amorphous In-Zn oxide (In:Zn = 5:1), O atom (bonded to 4 In; 2.97 Å from the defect) at an O vacancy holding two H (charge 0; as two H on metals; the missing O was bonded to 3 In; nearest metals In at 1.8 Å, In at 2.2 Å, In at 2.3 Å, In at 3.1 Å and In at 3.3 Å); r²SCAN (remark: not checked against measurements; a learned potential made the glass; includes a lasting rearrangement of the glass; with the core hole its sign may differ); O 1s BE shift (initial state only) vs. mean O BE of the defect-free film: 0.11 eV; change in the atom's initial-state O 1s binding energy on introducing the defect: -0.06 eV
amorphous In-Ga mixed oxide with a molar In-to-Ga ratio of 1:5, O atom (bonded to 3 Ga; 2.91 Å from the defect) at an O vacancy holding two H (charge +2; as one H on metal and a hydroxyl; the missing O was bonded to 3 Ga; nearest metals Ga at 1.9 Å, Ga at 1.9 Å, Ga at 3.1 Å, Ga at 3.8 Å and Ga at 3.9 Å); r²SCAN (remark: not checked against measurements; a learned potential made the glass; without the cell's charged background, about 0.2 eV higher per unit of positive charge; with the core hole its sign may differ); O 1s BE shift (initial state only) vs. mean O BE of the defect-free film: 0.30 eV; change in the atom's initial-state O 1s binding energy on introducing the defect: 0.29 eV
a-InGaZnO4 at a low density of 5.24 g/cm³, O atom (bonded to 1 In, 1 Ga and 1 Zn; to 1 In, 1 Ga and 2 Zn without the defect; 3.37 Å from the defect) at interstitial H (charge -1; as a hydroxyl; nearest metals Zn at 2.5 Å, Zn at 2.6 Å, In at 2.8 Å, Ga at 2.9 Å and Zn at 3.1 Å); r²SCAN (remark: not checked against measurements; a learned potential made the glass; the structure isn't a minimum in HSE06; metals trap two of the electrons, and in HSE06 such forms are almost never as stable as charge +1; without the cell's charged background, about 0.2 eV higher per unit of positive charge; with the core hole its sign may differ); O 1s BE shift (initial state only) vs. mean O BE of the defect-free film: 0.20 eV; change in the atom's initial-state O 1s binding energy on introducing the defect: -0.48 eV
amorphous In-Ga oxide (In:Ga = 2:1), O atom (bonded to 2 In and 2 Ga; 2.63 Å from the defect) at an O vacancy holding one H (charge -1; as H on metal; the missing O was bonded to 2 In and 1 Ga; nearest metals Ga at 1.8 Å, In at 2.0 Å, In at 2.4 Å, In at 3.4 Å and In at 3.5 Å); r²SCAN (remark: not checked against measurements; a learned potential made the glass; it may ionize in a larger cell; metals trap two of the electrons, and in HSE06 such forms are almost never as stable as charge +1; includes a lasting rearrangement of the glass; without the cell's charged background, about 0.2 eV higher per unit of positive charge; with the core hole its sign may differ); O 1s BE shift (initial state only) vs. mean O BE of the defect-free film: 0.01 eV; change in the atom's initial-state O 1s binding energy on introducing the defect: 0.26 eV
amorphous InGaZnO_x (In/Ga/Zn molar ratio 1/4/1), O atom (bonded to 3 Ga and 1 Zn; to 2 Ga and 1 Zn without the defect; 3.33 Å from the defect) at an O vacancy holding one H (charge +1; as H on metal; the missing O was bonded to 1 In, 1 Ga and 1 Zn; nearest metals Ga at 1.9 Å, In at 2.2 Å, Zn at 2.2 Å, Ga at 3.4 Å and Ga at 3.6 Å); r²SCAN (remark: not checked against measurements; a learned potential made the glass; without the cell's charged background, about 0.2 eV higher per unit of positive charge; with the core hole its sign may differ); O 1s BE shift (initial state only) vs. mean O BE of the defect-free film: 0.60 eV; change in the atom's initial-state O 1s binding energy on introducing the defect: 0.42 eV
amorphous InGaZnO_x (In/Ga/Zn molar ratio 3/2/1), O atom (bonded to 2 In and 2 Ga; 3.99 Å from the defect) at an O vacancy holding one H (charge -1; as H on metal; the missing O was bonded to 2 In and 2 Ga; nearest metals Ga at 1.7 Å, Ga at 1.9 Å, In at 2.9 Å, In at 3.4 Å and In at 3.4 Å); r²SCAN (remark: not checked against measurements; a learned potential made the glass; it may ionize in a larger cell; metals trap two of the electrons, and in HSE06 such forms are almost never as stable as charge +1; includes a lasting rearrangement of the glass; without the cell's charged background, about 0.2 eV higher per unit of positive charge; with the core hole its sign may differ); O 1s BE shift (initial state only) vs. mean O BE of the defect-free film: 0.55 eV; change in the atom's initial-state O 1s binding energy on introducing the defect: 0.20 eV
amorphous InGaZnO_x (In/Ga/Zn molar ratio 2/1/1), O atom (bonded to 3 In and 1 Ga; 3.44 Å from the defect) at an O vacancy with one H 2.6 Å away (charge -1; as H on metal; the missing O was bonded to 1 In, 1 Ga and 2 Zn; the metals nearest to the vacant site are Ga at 1.6 Å, In at 1.7 Å, Zn at 2.2 Å, Zn at 2.3 Å and Zn at 3.6 Å); r²SCAN (remark: not checked against measurements; a learned potential made the glass; metals trap two of the electrons, and in HSE06 such forms are almost never as stable as charge +1; without the cell's charged background, about 0.2 eV higher per unit of positive charge; with the core hole its sign may differ); O 1s BE shift (initial state only) vs. mean O BE of the defect-free film: 0.05 eV; change in the atom's initial-state O 1s binding energy on introducing the defect: -0.18 eV
amorphous form of Ga2O3, O atom (bonded to 3 Ga; 3.76 Å from the defect) (the higher in shift of 2 such) at interstitial H (charge -1; as a hydroxyl; nearest metals Ga at 2.3 Å, Ga at 2.3 Å, Ga at 2.4 Å, Ga at 2.5 Å and Ga at 2.9 Å); r²SCAN (remark: not checked against measurements; a learned potential made the glass; metals trap two of the electrons; includes a lasting rearrangement of the glass; without the cell's charged background, about 0.2 eV higher per unit of positive charge; with the core hole its sign may differ); O 1s BE shift (initial state only) vs. mean O BE of the defect-free film: 0.19 eV; change in the atom's initial-state O 1s binding energy on introducing the defect: 0.15 eV
amorphous Ga-Zn mixed oxide with a molar Ga-to-Zn ratio of 2:1, O atom (bonded to 2 Ga and 1 Zn; 2.69 Å from the defect) at an O vacancy (charge 0; the missing O was bonded to 2 Ga and 1 Zn; nearest metals Ga at 1.4 Å, Zn at 1.7 Å, Ga at 1.8 Å, Zn at 3.3 Å and Ga at 3.5 Å); r²SCAN (remark: not checked against measurements; a learned potential made the glass; with the core hole its sign may differ); O 1s BE shift (initial state only) vs. mean O BE of the defect-free film: 0.11 eV; change in the atom's initial-state O 1s binding energy on introducing the defect: -0.02 eV
amorphous In-Ga mixed oxide with a molar In-to-Ga ratio of 1:1, O atom (bonded to 1 In and 2 Ga; 2.50 Å from the defect) at interstitial H (charge -1; as a hydroxyl; nearest metals Ga at 2.3 Å, Ga at 2.5 Å, In at 2.6 Å, Ga at 2.6 Å and In at 2.9 Å); r²SCAN (remark: not checked against measurements; a learned potential made the glass; metals trap two of the electrons, and in HSE06 such forms are almost never as stable as charge +1; includes a lasting rearrangement of the glass; without the cell's charged background, about 0.2 eV higher per unit of positive charge; with the core hole its sign may differ); O 1s BE shift (initial state only) vs. mean O BE of the defect-free film: -0.09 eV; change in the atom's initial-state O 1s binding energy on introducing the defect: -0.24 eV
amorphous Ga-Zn mixed oxide with a molar Ga-to-Zn ratio of 5:1, O atom (bonded to 3 Ga; 3.82 Å from the defect) at interstitial H (charge -1; as a hydroxyl; nearest metals Ga at 2.4 Å, Zn at 2.5 Å, Zn at 2.5 Å, Ga at 2.6 Å and Ga at 2.7 Å); r²SCAN (remark: not checked against measurements; a learned potential made the glass; metals trap two of the electrons; includes a lasting rearrangement of the glass; without the cell's charged background, about 0.2 eV higher per unit of positive charge; with the core hole its sign may differ); O 1s BE shift (initial state only) vs. mean O BE of the defect-free film: -0.12 eV; change in the atom's initial-state O 1s binding energy on introducing the defect: 0.28 eV
amorphous Ga-Zn mixed oxide with a molar Ga-to-Zn ratio of 1:1, O atom (bonded to 3 Ga; 2.94 Å from the defect) at interstitial H (charge +1; as a hydroxyl; nearest metals Zn at 2.3 Å, Ga at 2.6 Å, Ga at 2.6 Å, Zn at 2.6 Å and Zn at 2.7 Å); r²SCAN (remark: not checked against measurements; a learned potential made the glass; without the cell's charged background, about 0.2 eV higher per unit of positive charge; with the core hole its sign may differ); O 1s BE shift (initial state only) vs. mean O BE of the defect-free film: 0.57 eV; change in the atom's initial-state O 1s binding energy on introducing the defect: 0.10 eV